DFT-r2SCAN predicts that substitutional Pt on the Ta site in θ-tantalum nitride [P$\bar{6}$m2, hexagonal] (remark: not checked against measurements) has a P$_{min}$, lowest principal value of the elastic dipole tensor P$_{ij}$ (P > 0 for expansion) of 1.2 eV, an intermediate principal elastic dipole component (sign convention: positive = expansive) of 6.3 eV and a P$_1$ (elastic dipole principal values ordered P$_1$ ≥ P$_2$ ≥ P$_3$, positive for dilatation of the crystal) of 6.3 eV.
DFT-HSE06 gives a C interstitial defect in cubic yttrium oxide (at the energy minimum of the migration path) (remark: a rival form or path lies close; not checked against measurements) a lowest principal value of the elastic dipole tensor for q = +4, E$_F$ = E$_{VBM}$ (positive = expansive) of 12.8 eV, an intermediate principal component of the defect elastic dipole in charge state +4, Fermi energy at the valence-band maximum, positive for a defect that expands the host of 17.8 eV and an elastic dipole tensor, max. principal value (q = +4, E$_F$ at VBM, > 0 for expansion) of 19.9 eV.
DD-r2SCAN gives substitutional Al on the C site in 4H-silicon carbide [P6$_3$mc, hexagonal] (energetically preferred configuration in each charge state) (remark: the same atoms are lower as another defect; not checked against measurements) a lowest principal value of the elastic dipole tensor for q = -1, E$_F$ = E$_{VBM}$ (positive = expansive) of 27.4 eV, an intermediate principal component of the defect elastic dipole in charge state -1, Fermi energy at the valence-band maximum, positive for a defect that expands the host of 27.4 eV and an elastic dipole tensor, max. principal value (q = -1, E$_F$ at VBM, > 0 for expansion) of 33.2 eV.
DFT-r2SCAN gives Ni on Ti's site in α-Ti [P63/mmc] (remark: the same calculation in PBEsol missed its lab check) a P$_{min}$, lowest principal value of the elastic dipole tensor P$_{ij}$ (P > 0 for expansion) of -7.1 eV, an intermediate principal elastic dipole component (sign convention: positive = expansive) of -6.0 eV and a P$_1$ (elastic dipole principal values ordered P$_1$ ≥ P$_2$ ≥ P$_3$, positive for dilatation of the crystal) of -6.0 eV.
DFT-HSE06 gives W on Ga's site in InGaZnO4 [P2/m] (with its cations ordered, in its lowest form at each charge) (remark: not checked against measurements) a lowest principal value of the elastic dipole tensor for q = +3, E$_F$ = E$_{VBM}$ (positive = expansive) of 8.0 eV, an intermediate principal component of the defect elastic dipole in charge state +3, Fermi energy at the valence-band maximum, positive for a defect that expands the host of 13.5 eV and an elastic dipole tensor, max. principal value (q = +3, E$_F$ at VBM, > 0 for expansion) of 24.7 eV.
DFT-r2SCAN predicts that substitutional F on the O site in theta-alumina (energetically preferred configuration in each charge state) (remark: not checked against measurements) has a lowest principal value of the elastic dipole tensor for q = -1, E$_F$ = E$_{VBM}$ (positive = expansive) of -0.9 eV, an intermediate principal component of the defect elastic dipole in charge state -1, Fermi energy at the valence-band maximum, positive for a defect that expands the host of 7.5 eV and an elastic dipole tensor, max. principal value (q = -1, E$_F$ at VBM, > 0 for expansion) of 18.3 eV.
DD-r2SCAN gives C on N's site next to a vacancy of Al in wurtzite AlN [P63mc] (in its lowest form at each charge) (remark: the pair may not be bound; not checked against measurements) a lowest principal value of the elastic dipole tensor for q = -3, E$_F$ = E$_{VBM}$ (positive = expansive) of -8.2 eV, an intermediate principal component of the defect elastic dipole in charge state -3, Fermi energy at the valence-band maximum, positive for a defect that expands the host of 23.7 eV and an elastic dipole tensor, max. principal value (q = -3, E$_F$ at VBM, > 0 for expansion) of 28.7 eV.
DFT-PBEsol gives interstitial C in HfO2 [Pca21] (in the lowest form on its migration path) (remark: a rival form or path lies close; not checked against measurements) a lowest principal value of the elastic dipole tensor for q = +4, E$_F$ = E$_{VBM}$ (positive = expansive) of 7.0 eV, an intermediate principal component of the defect elastic dipole in charge state +4, Fermi energy at the valence-band maximum, positive for a defect that expands the host of 19.5 eV and an elastic dipole tensor, max. principal value (q = +4, E$_F$ at VBM, > 0 for expansion) of 24.5 eV.
DFT-HSE06 gives a defect pair of a N self-interstitial and a N self-interstitial in α-gallium nitride (energetically preferred configuration in each charge state) (remark: not checked against measurements) a lowest principal value of the elastic dipole tensor for q = +2, E$_F$ = E$_{VBM}$ (positive = expansive) of 10.4 eV, an intermediate principal component of the defect elastic dipole in charge state +2, Fermi energy at the valence-band maximum, positive for a defect that expands the host of 23.7 eV and an elastic dipole tensor, max. principal value (q = +2, E$_F$ at VBM, > 0 for expansion) of 44.2 eV.
DD-r2SCAN gives substitutional O on the P site in zinc-blende gallium phosphide (energetically preferred configuration in each charge state) (remark: not checked against measurements) a lowest principal value of the elastic dipole tensor for q = +1, E$_F$ = E$_{VBM}$ (positive = expansive) of -9.0 eV, an intermediate principal component of the defect elastic dipole in charge state +1, Fermi energy at the valence-band maximum, positive for a defect that expands the host of -9.0 eV and an elastic dipole tensor, max. principal value (q = +1, E$_F$ at VBM, > 0 for expansion) of 0.6 eV.
DD-r2SCAN predicts that Si on Ga's site next to interstitial O in β-Ga2O3 [C2/m] (in its lowest form at each charge) (remark: not checked against measurements) has a lowest principal value of the elastic dipole tensor for q = +1, E$_F$ = E$_{VBM}$ (positive = expansive) of 1.3 eV, an intermediate principal component of the defect elastic dipole in charge state +1, Fermi energy at the valence-band maximum, positive for a defect that expands the host of 5.6 eV and an elastic dipole tensor, max. principal value (q = +1, E$_F$ at VBM, > 0 for expansion) of 19.1 eV.
RPBE gives substitutional Sc on the Al site in khatyrkite (copper dialuminide) (remark: not checked against measurements) a P$_{min}$, lowest principal value of the elastic dipole tensor P$_{ij}$ (P > 0 for expansion) of 0.4 eV, an intermediate principal elastic dipole component (sign convention: positive = expansive) of 4.0 eV and a P$_1$ (elastic dipole principal values ordered P$_1$ ≥ P$_2$ ≥ P$_3$, positive for dilatation of the crystal) of 7.3 eV.
DFT-HSE06 gives a defect pair of Ga at a substitutional site and In at a substitutional site in diamond cubic silicon (energetically preferred configuration in each charge state) a minimum principal component of the elastic dipole tensor for q = 0 (positive = expansive) of 1.1 eV, a P$_2$ (q = 0), elastic dipole tensor eigenvalue with P$_1$ ≤ P$_2$ ≤ P$_3$ (positive for expansion) of 14.3 eV and a largest principal value of the elastic dipole tensor in charge state 0 (positive for lattice expansion) of 14.3 eV.
DFT-r2SCAN predicts that a defect pair of an O self-interstitial and an O self-interstitial in quartz (silica) [P3$_2$21, trigonal] (energetically preferred configuration in each charge state) (remark: the supercell may bias an open shell's anisotropy; not checked against measurements) has a lowest principal value of the elastic dipole tensor for q = -1, E$_F$ = E$_{VBM}$ (positive = expansive) of 6.4 eV, an intermediate principal component of the defect elastic dipole in charge state -1, Fermi energy at the valence-band maximum, positive for a defect that expands the host of 8.7 eV and an elastic dipole tensor, max. principal value (q = -1, E$_F$ at VBM, > 0 for expansion) of 14.1 eV.
DD-r2SCAN predicts that S on O's site in monoclinic ZrO2 [P21/c] (in its lowest form at each charge) (remark: not checked against measurements) has a minimum principal component of the elastic dipole tensor for q = 0 (positive = expansive) of -5.0 eV, a P$_2$ (q = 0), elastic dipole tensor eigenvalue with P$_1$ ≤ P$_2$ ≤ P$_3$ (positive for expansion) of 6.6 eV and a largest principal value of the elastic dipole tensor in charge state 0 (positive for lattice expansion) of 22.4 eV.
DD-r2SCAN gives a defect pair of an O monovacancy and a Sc monovacancy in cubic scandium oxide [Ia$\bar{3}$, cubic] (energetically preferred configuration in each charge state) (remark: not checked against measurements) a lowest principal value of the elastic dipole tensor for q = -1, E$_F$ = E$_{VBM}$ (positive = expansive) of -0.6 eV, an intermediate principal component of the defect elastic dipole in charge state -1, Fermi energy at the valence-band maximum, positive for a defect that expands the host of 9.1 eV and an elastic dipole tensor, max. principal value (q = -1, E$_F$ at VBM, > 0 for expansion) of 10.3 eV.